Relaxed structures from a DFT study of these cases:
- atomic N on the stepped Ru(10-15) surface; 1.0 N atoms/nm²
- subsurface interstitial N under the stepped Ru(10-15) surface; 1.0 N atoms/nm²
- inward diffusion of N at the stepped Ru(10-15) surface; 1.0 N atoms/nm²
- outward diffusion of N at the stepped Ru(10-15) surface; 1.0 N atoms/nm²
- the transition state for diffusion of N into the stepped Ru(10-15) surface; 1.0 N atoms/nm²

They can include metastable forms, forms that only their symmetry keeps from distorting, and reference structures, such as a clean host or a free molecule. Many lattices were held, and may come from another functional. Learned potentials proposed many of the starting structures, and made any amorphous part.

A slab (1 N and 78 Ru atoms), relaxed in rev-vdW-DF2 with the first 21 atoms held:
79
Lattice="12.5576 0 0 -0.8766 8.0795 0 0 0 23.3" pbc="T T F"
Ru 1.042 0.113 5.5
Ru 0.75 2.806 5.5
Ru 0.458 5.499 5.5
Ru 6.737 2.093 5.634
Ru 6.444 4.787 5.634
Ru 6.152 7.48 5.634
Ru 11.262 1.222 6.303
Ru 10.97 3.915 6.303
Ru 10.678 6.608 6.303
Ru 4.691 0.509 6.437
Ru 4.399 3.202 6.437
Ru 4.107 5.895 6.437
Ru 8.925 2.331 7.106
Ru 8.632 5.024 7.106
Ru 8.34 7.717 7.106
Ru 2.354 1.618 7.24
Ru 2.061 4.311 7.24
Ru 1.769 7.004 7.24
Ru 6.879 0.746 7.909
Ru 6.587 3.439 7.909
Ru 6.295 6.133 7.909
Ru 0.222 0.024 7.943
Ru -0.002 2.729 7.959
Ru -0.293 5.412 7.958
Ru 4.543 1.866 8.668
Ru 4.246 4.548 8.686
Ru 3.96 7.233 8.666
Ru 10.523 1.148 8.801
Ru 10.242 3.838 8.806
Ru 9.94 6.523 8.802
Ru 2.36 0.256 9.275
Ru 2.213 2.973 9.511
Ru 1.922 5.65 9.51
Ru 8.193 2.254 9.629
Ru 7.92 4.944 9.623
Ru 7.611 7.637 9.63
Ru 0.128 1.387 10.27
Ru -0.137 4.072 10.282
Ru -0.453 6.753 10.268
Ru 5.886 3.358 10.45
Ru 6.171 0.669 10.458
Ru 5.593 6.063 10.45
N 3.081 0.332 10.972
Ru 10.383 2.49 11.11
Ru 10.098 5.185 11.112
Ru 9.806 7.876 11.108
Ru 3.472 4.463 11.272
Ru 3.931 1.941 11.418
Ru 3.382 7.023 11.415
Ru 8.363 0.91 11.937
Ru 8.062 3.605 11.921
Ru 7.776 6.285 11.922
Ru 1.468 2.892 12.07
Ru 1.178 5.571 12.071
Ru 1.682 0.185 12.228
Ru 6.091 2.023 12.759
Ru 11.703 3.996 12.85
Ru 5.732 4.71 12.76
Ru 5.506 7.411 12.761
Ru 11.984 1.313 12.858
Ru 11.404 6.681 12.858
Ru 3.946 0.425 13.693
Ru 9.64 2.417 13.679
Ru 3.641 3.147 13.672
Ru 9.346 5.097 13.682
Ru 3.357 5.79 13.67
Ru 9.062 7.793 13.666
Ru 1.548 1.551 14.34
Ru 1.278 4.226 14.299
Ru 0.967 6.898 14.34
Ru 7.624 0.826 14.428
Ru 7.322 3.531 14.411
Ru 7.035 6.201 14.409
Ru 11.847 2.668 15.017
Ru 11.557 5.325 15.014
Ru 11.266 8.038 15.023
Ru 5.378 1.952 15.185
Ru 5.11 4.64 15.197
Ru 4.798 7.323 15.187
